## PbGeO3 [R-3]
r²SCAN+rVV10 results
net magnetic moment: 0.00 μB per atom